DFT-r2SCAN run on CoNiBe₂ in I4/mmm finished: 300 K resistivity of 8-nm-wide square nanowires from r2SCAN, corrected for spin-orbit interaction where applicable = 13.9 μΩ-cm, electron transport relaxation time τtr at 300 K (Drude model, r2SCAN, incl. any SOC correction) = 37.3 fs, phonon-limited resistivity at 77 K from the Ziman formula (r2SCAN, including any spin-orbit correction) = 0.28 μΩ-cm, plasma energy ħω_p calculated with r2SCAN, including any SOC shift = 5.93 eV, d ln ρe-ph/dT at T = 300 K (r2SCAN, SOC-corrected where applicable) = 0.442 % per K, resistivity anisotropy ρ_max/ρ_min (r2SCAN, with any spin-orbit correction) = 1.06
DFT-r2SCAN run on Zr₂Si in I4/mcm, spin-orbit: if heavy finished: 300 K resistivity of 8-nm-wide square nanowires from r2SCAN, corrected for spin-orbit interaction where applicable = 19.7 μΩ-cm
DFT-r2SCAN run on Sc₅As₄Se in Immm finished: 300 K resistivity of 8-nm-wide square nanowires from r2SCAN, corrected for spin-orbit interaction where applicable = 33.6 μΩ-cm, electron transport relaxation time τtr at 300 K (Drude model, r2SCAN, incl. any SOC correction) = 24.6 fs, phonon-limited resistivity at 77 K from the Ziman formula (r2SCAN, including any spin-orbit correction) = 1.76 μΩ-cm, plasma energy ħω_p calculated with r2SCAN, including any SOC shift = 3.35 eV, d ln ρe-ph/dT at T = 300 K (r2SCAN, SOC-corrected where applicable) = 0.389 % per K, resistivity anisotropy ρ_max/ρ_min (r2SCAN, with any spin-orbit correction) = 1.33
DFT-r2SCAN run on Ti3Mo4C7 in P3m1, spin-orbit: if heavy finished: 300 K resistivity of 8-nm-wide square nanowires from r2SCAN, corrected for spin-orbit interaction where applicable = 40.9 μΩ-cm
DFT-r2SCAN run on Zr3B2N2 in P-6m2, spin-orbit: if heavy finished: 300 K resistivity of 8-nm-wide square nanowires from r2SCAN, corrected for spin-orbit interaction where applicable = 34.3 μΩ-cm
DFT-r2SCAN run on Mg₈Cu₂AgIn₃ in P4/mmm, spin-orbit: if heavy finished: 300 K resistivity of 8-nm-wide square nanowires from r2SCAN, corrected for spin-orbit interaction where applicable = 12.0 μΩ-cm
DFT-r2SCAN run on CoNi3Si8 in C2/m, spin-orbit: if heavy finished: 300 K resistivity of 8-nm-wide square nanowires from r2SCAN, corrected for spin-orbit interaction where applicable = 33.5 μΩ-cm
DFT-r2SCAN run on Y₃Se₄ in Cmmm, spin-orbit: if heavy finished: 300 K resistivity of 8-nm-wide square nanowires from r2SCAN, corrected for spin-orbit interaction where applicable = 56.7 μΩ-cm
DFT-r2SCAN run on NbZn₂Ga in Cmcm finished: 300 K resistivity of 8-nm-wide square nanowires from r2SCAN, corrected for spin-orbit interaction where applicable = 28.7 μΩ-cm, electron transport relaxation time τtr at 300 K (Drude model, r2SCAN, incl. any SOC correction) = 23.7 fs, phonon-limited resistivity at 77 K from the Ziman formula (r2SCAN, including any spin-orbit correction) = 4.15 μΩ-cm, plasma energy ħω_p calculated with r2SCAN, including any SOC shift = 2.76 eV, d ln ρe-ph/dT at T = 300 K (r2SCAN, SOC-corrected where applicable) = 0.363 % per K, resistivity anisotropy ρ_max/ρ_min (r2SCAN, with any spin-orbit correction) = 2.28
DFT-r2SCAN run on YGaAl₂ in P4/mmm, spin-orbit: if heavy finished: 300 K resistivity of 8-nm-wide square nanowires from r2SCAN, corrected for spin-orbit interaction where applicable = 26.7 μΩ-cm
DFT-r2SCAN run on CaNiH₃ in Pm3̄m, spin-orbit: if heavy finished: 300 K resistivity of 8-nm-wide square nanowires from r2SCAN, corrected for spin-orbit interaction where applicable = 5.9 μΩ-cm
DFT-r2SCAN run on Y4GaSe3 in I4/mmm, spin-orbit: if heavy finished: 300 K resistivity of 8-nm-wide square nanowires from r2SCAN, corrected for spin-orbit interaction where applicable = 61.4 μΩ-cm
DFT-r2SCAN run on NbMoN in P4/nmm, spin-orbit: if heavy finished: 300 K resistivity of 8-nm-wide square nanowires from r2SCAN, corrected for spin-orbit interaction where applicable = 24.3 μΩ-cm
DFT-r2SCAN run on CaLa2Si2S2 in R-3m finished: 300 K resistivity of 8-nm-wide square nanowires from r2SCAN, corrected for spin-orbit interaction where applicable = 34.2 μΩ-cm, electron transport relaxation time τtr at 300 K (Drude model, r2SCAN, incl. any SOC correction) = 11.1 fs, phonon-limited resistivity at 77 K from the Ziman formula (r2SCAN, including any spin-orbit correction) = 3.54 μΩ-cm, plasma energy ħω_p calculated with r2SCAN, including any SOC shift = 3.80 eV, d ln ρe-ph/dT at T = 300 K (r2SCAN, SOC-corrected where applicable) = 0.401 % per K, resistivity anisotropy ρ_max/ρ_min = 55.97
DFT-r2SCAN run on Mg₄RhCu in P6₂22, spin-orbit: if heavy finished: 300 K resistivity of 8-nm-wide square nanowires from r2SCAN, corrected for spin-orbit interaction where applicable = 27.9 μΩ-cm
DFT-r2SCAN run on Zr3NiAl2N in Fd-3m, spin-orbit: if heavy finished: 300 K resistivity of 8-nm-wide square nanowires from r2SCAN, corrected for spin-orbit interaction where applicable = 136.6 μΩ-cm
DFT-r2SCAN run on ScAlSi in Cmcm, spin-orbit: if heavy finished: 300 K resistivity of 8-nm-wide square nanowires from r2SCAN, corrected for spin-orbit interaction where applicable = 13.5 μΩ-cm
DFT-r2SCAN run on Ca₆Mg₂O in Fm3̄m finished: 300 K resistivity of 8-nm-wide square nanowires from r2SCAN, corrected for spin-orbit interaction where applicable = 48.0 μΩ-cm, electron transport relaxation time τtr at 300 K (Drude model, r2SCAN, incl. any SOC correction) = 15.3 fs, phonon-limited resistivity at 77 K from the Ziman formula (r2SCAN, including any spin-orbit correction) = 5.90 μΩ-cm, plasma energy ħω_p calculated with r2SCAN, including any SOC shift = 3.03 eV, d ln ρe-ph/dT at T = 300 K (r2SCAN, SOC-corrected where applicable) = 0.357 % per K, resistivity anisotropy ρ_max/ρ_min (r2SCAN, with any spin-orbit correction) = 1.00
DFT-r2SCAN run on Y₄As₃Se in Pm3̄m, spin-orbit: if heavy finished: 300 K resistivity of 8-nm-wide square nanowires from r2SCAN, corrected for spin-orbit interaction where applicable = 40.0 μΩ-cm
DFT-r2SCAN run on Y₈Rh₇ in Pm3̄m, spin-orbit: if heavy finished: 300 K resistivity of 8-nm-wide square nanowires from r2SCAN, corrected for spin-orbit interaction where applicable = 29.1 μΩ-cm
DFT-r2SCAN run on Na₃Be₃GeAs₂ in P6̄2m, spin-orbit: if heavy finished: 300 K resistivity of 8-nm-wide square nanowires from r2SCAN, corrected for spin-orbit interaction where applicable = 65.2 μΩ-cm
DFT-r2SCAN run on MnBeB₃ in P2₁/m, spin-orbit: if heavy finished: 300 K resistivity of 8-nm-wide square nanowires from r2SCAN, corrected for spin-orbit interaction where applicable = 111.2 μΩ-cm
DFT-r2SCAN run on NiSi₂ in Fm3̄m, spin-orbit: if heavy finished: 300 K resistivity of 8-nm-wide square nanowires from r2SCAN, corrected for spin-orbit interaction where applicable = 23.1 μΩ-cm
DFT-r2SCAN run on LiMgTi₄N₆ in Pmmm, spin-orbit: if heavy finished: 300 K resistivity of 8-nm-wide square nanowires from r2SCAN, corrected for spin-orbit interaction where applicable = 50.2 μΩ-cm
DFT-r2SCAN run on Sc2InAl5 in P4/mmm, spin-orbit: if heavy finished: 300 K resistivity of 8-nm-wide square nanowires from r2SCAN, corrected for spin-orbit interaction where applicable = 27.4 μΩ-cm, phonon-limited resistivity–density product at 300 K = 32.3 μΩ cm g/cm³
DFT-r2SCAN run on Sc₄GaS₃ in Pm3̄m, spin-orbit: if heavy finished: 300 K resistivity of 8-nm-wide square nanowires from r2SCAN, corrected for spin-orbit interaction where applicable = 50.1 μΩ-cm
DFT-r2SCAN run on MgV2B6 in P6/mmm, spin-orbit: if heavy finished: 300 K resistivity of 8-nm-wide square nanowires from r2SCAN, corrected for spin-orbit interaction where applicable = 25.2 μΩ-cm
DFT-r2SCAN run on MgB₂C in Cmmm, spin-orbit: if heavy finished: 300 K resistivity of 8-nm-wide square nanowires from r2SCAN, corrected for spin-orbit interaction where applicable = 22.2 μΩ-cm
DFT-r2SCAN run on Na5Ca2LaN2 in R-3m, spin-orbit: if heavy finished: 300 K resistivity of 8-nm-wide square nanowires from r2SCAN, corrected for spin-orbit interaction where applicable = 15.5 μΩ-cm
DFT-r2SCAN run on Cu6BeSe2 in P-4m2, spin-orbit: if heavy finished: 300 K resistivity of 8-nm-wide square nanowires from r2SCAN, corrected for spin-orbit interaction where applicable = 49.6 μΩ-cm
DFT-r2SCAN run on YNiGa₂ in Cmcm, spin-orbit: if heavy finished: 300 K resistivity of 8-nm-wide square nanowires from r2SCAN, corrected for spin-orbit interaction where applicable = 25.1 μΩ-cm
DFT-r2SCAN run on LiSc₂O₃ in Immm, spin-orbit: if heavy finished: 300 K resistivity of 8-nm-wide square nanowires from r2SCAN, corrected for spin-orbit interaction where applicable = 28.9 μΩ-cm